According to PET-OMat-S (machine-learned potential), Sr₂AgO₂Br(112̄0) (R3̄m) (t_film = 8.0 Å) has a surface energy of 0.55 J/m2.
According to BEEF-vdW, the (10-10) surface of ZrAuIn (P-62m) (12.4 Å film) (remark: doubtful: it includes the strain energy of another functional's geometry) has a surface energy of 1.32 J/m2.
At the PET-OMat-S (machine-learned potential) level, Nb₃Se₄(0001) (P6₃/m) (t_film = 6.9 Å) shows a surface energy of 0.87 J/m2.
According to r²SCAN, Hf₅Fe₄Al(101) (P4/mmm) (t_film = 12.2 Å) (remark: doubtful) has a surface energy of 2.21 J/m2.
At the HSE level, MgLaCu₂Al(100) (I4̄m2) (t_film = 6.2 Å) (remark: doubtful: it includes the strain energy of another functional's geometry) shows a surface energy of 1.10 J/m2.
According to SOGGA, Mo₂RuCu(110) (P4mm) (t_film = 4.5 Å) (remark: doubtful: it includes the strain energy of another functional's geometry) has a surface energy of 2.28 J/m2.
At the HSE level, LiCeCu₂P₂(112̄0) (P3̄m1) (t_film = 4.0 Å) (remark: doubtful: it includes the strain energy of another functional's geometry) shows a surface energy of 0.99 J/m2.
At the r²SCAN level, the (11-20) surface of Ca2AgAuAs2 (P-6m2) (6.6 Å film) shows a surface energy of 0.91 J/m2.